Formula & System & Functional & Remark & Segregation energy from its most stable form, off the lattice sites beside an empty Si site, in bulk NiSi2 (negative if bound) [eV] \\
\hline
C substituting for Si at the coincidence interface of Si-terminated NiSi2(111) with N-terminated TiN(111) & substituting for Si 1.7 Å from the interface plane, one solute atom per 0.88 nm², matched at 7:12 surface cells, rotated by 10.9°, TiN strained by -2.8% and -2.8% & r2SCAN meta-GGA & not checked against measurements; an idealized interface, with no sites tried inside the TiN; the solute relaxes over 1 Å off that site & -1.07 \\